Calculated properties

We ran r²SCAN+D3(BJ) on AsPS3 (space group Pc) and found that its formation energy is -0.3 eV per atom.

When YRuGe$_3$ (space group I4mm) is calculated with PBEsol, the formation energy is -0.6 eV per atom.

We ran r²SCAN on ordered Hf$_{0.75}$Zr$_{0.25}$ (space group Pmm2) and found that its formation energy is 0.0 eV per atom.

When La$_2$In$_3$Ge (space group Pmm2) is calculated with AM05, the formation energy is -0.6 eV per atom.

When TiTa$_2$Sb (space group Ama2) is calculated with LDA (remark: doubtful: it includes the strain energy of another functional's geometry), the formation energy is -0.2 eV per atom.

When SrGe$_2$ (space group I4$_1$/amd) is calculated with LDA, the formation energy is -0.5 eV per atom.

We ran SCAN on MoWFe$_6$Si$_4$ (space group I4/mmm) (remark: doubtful: it includes the strain energy of another functional's geometry) and found that its formation energy is -0.3 eV per atom.

We ran HSE06 on ZnRu2B2 (space group P4/mbm) and found that its formation energy is -0.3 eV per atom.

When Ba$_2$CuIn (space group Fm$\bar{3}$m) is calculated with r²SCAN, the formation energy is -0.1 eV per atom.

We ran HSE06 on BaZn2Ge2 (space group I4/mmm) and found that its formation energy is -0.4 eV per atom.

When ZrSSe (space group P3m1) is calculated with LDA (remark: doubtful: it includes the strain energy of another functional's geometry), the formation energy is -1.5 eV per atom.

When LiInSnTe$_3$Se (space group P1) is calculated with PBEsol, the formation energy is -0.4 eV per atom.

We ran vdW-DF2 on CaMg$_2$Pt$_2$ (space group I4/mmm) and found that its formation energy is -1.1 eV per atom.

When ZrNi$_2$Ag$_3$ (space group P6/mmm) is calculated with HSE06, the formation energy is 0.3 eV per atom.

We ran LDA on Sb$_2$SiO$_5$ (space group Cmc2$_1$) (remark: doubtful: it includes the strain energy of another functional's geometry) and found that its formation energy is -2.2 eV per atom.

We ran HSE06 on InAlS$_3$ (space group Cc) and found that its formation energy is -0.9 eV per atom.